Simulation summary

Formula	Symmetry	Case	Functional	Result
Si2CGe	No. 122	-2.25% biaxial strain in (001), no Poisson relaxation	GFN1-xTB (tight binding)	energy difference ΔE with respect to the unstrained lattice 15.21 meV/atom; average of the two in-plane principal stresses (tension taken as positive) -7.056 GPa
AgHg2InS4	I-42m	+3% uniaxial strain along [001]	DFT (PBEsol)	energy difference ΔE with respect to the unstrained lattice 1.764 meV/atom; longitudinal stress in uniaxial tension (+) or compression (−) 0.794 GPa
Al4P3Sb	No. 160	+1.2% [0001] uniaxial strain	PET-MAD-S 1.6 (machine-learned potential)	energy difference ΔE with respect to the unstrained lattice 1.206 meV/atom; longitudinal stress in uniaxial tension (+) or compression (−) 1.485 GPa
Cu2TeBr6	R-3	-1.2% uniaxial strain along [1-100]	r2SCAN+D3(BJ)	energy difference ΔE with respect to the unstrained lattice 0.423 meV/atom; longitudinal stress in uniaxial tension (+) or compression (−) -0.407 GPa